When Sn2ScMnTe5 (space group Cmc2_1, no. 36) is calculated with r²SCAN+rVV10, the states at the Fermi level is 0.30 per eV per atom.

We ran r²SCAN+U on LuPu2O4 (space group Fd-3m) and found that its electrons per atom (filled shells, Pu 5f) is 5.4, its band centre from the Fermi level (filled shells, Pu 5f) is -1.29 eV, its electrons per atom (filled shells, O 2p) is 4.8 and its band centre from the Fermi level (filled shells, O 2p) is -5.24 eV.

When LiAgCuCl4 (space group Imma) is calculated with DFT-r2SCAN, the hole mass (along a) is 1.9 m_e and the hole mass (along b) is 2.2 m_e.

When CaPtZn2Si (space group Imm2) is calculated with DFT-r2SCAN, the elastic constant (C11) is 125 GPa, the elastic constant (C12) is 55.5 GPa, the elastic constant (C13) is 91.9 GPa, the elastic constant (C22) is 137 GPa, the elastic constant (C23) is 75.6 GPa and the elastic constant (C33) is 143 GPa.

We ran DFT-r2SCAN on PdNi8 (space group I4/mmm, no. 139) and found that its plasma frequency is 6.56 eV, its rms Fermi velocity is 3.96 ×10⁵ m/s, its resistivity times mean free path is 6.15 ×10⁻¹⁶ Ω m², its lowest plasma frequency is 6.31 eV, its highest plasma frequency is 6.68 eV and its resistivity times mean free path along best axis is 6.04 ×10⁻¹⁶ Ω m².

When Hf2V2Ru (space group I4/mmm) is calculated with DFT-r2SCAN, the states at the Fermi level is 0.55 per eV per atom.

We ran DFT-r2SCAN on CuIr2La2 (space group C2/c, no. 15) and found that its absorption of a small sphere in water (400 to 700 nm) is 13 μm²/μm³ and its absorption of a small sphere in water (700 to 1350 nm) is 4.4 μm²/μm³.

When NH4AsO2 (space group P21/c) is calculated with r²SCAN+rVV10, the bulk modulus is 26 GPa.

When Ga9Ca5 (space group Cmcm, no. 63) is calculated with DFT-r2SCAN, the energy of formation is -0.59 eV per atom.

When Li2HP3O9 (space group P1, no. 1) is calculated with r²SCAN shifted to the HSE06 gap, the refractive index at 589 nm (at 40° from b) is 1.59, the refractive index at 589 nm (at 4° from a) is 1.60 and the refractive index at 589 nm (at 44° from c) is 1.62.

When MgAg5 (space group R32) is calculated with DFT-r2SCAN, the states at the Fermi level per eV per atom of its element (Ag 4d) is 0.035.

We ran DFT-r2SCAN on PtY2B10 (space group Pbam, no. 55) and found that its field gradient Vzz (Y) is -1.12 ×10²¹ V/m² and its field gradient's asymmetry (Y) is 0.58.

When Pm2CeRb3Se6 (space group C2/m, no. 12) is calculated with r²SCAN+rVV10, the site moments without the 4f moments of Pm (Ce) is 1.01 μB.

When NiHf2 (space group I4/mcm, no. 140) is calculated with DFT-r2SCAN, the resistivity times mean free path along worst axis is 33.2 ×10⁻¹⁶ Ω m².

We ran r²SCAN+U on PuAgF6 (space group P-31c, no. 163) and found that its electrons per atom (filled shells, Ag 4d) is 9.8, its band centre from the valence band top (filled shells, Ag 4d) is -0.74 eV, its electrons per atom (filled shells, Pu 6d) is 1.2, its band centre from the valence band top (filled shells, Pu 6d) is -4.64 eV, its electrons per atom (filled shells, Pu 5f) is 4.5 and its band centre from the valence band top (filled shells, Pu 5f) is -2.86 eV.

When SrSbF5 (space group Pbcm) is calculated with DFT-r2SCAN, the electron mass (along c) is 0.66 m_e, the electron mass (along a) is 0.78 m_e and the electron mass (along b) is 0.80 m_e.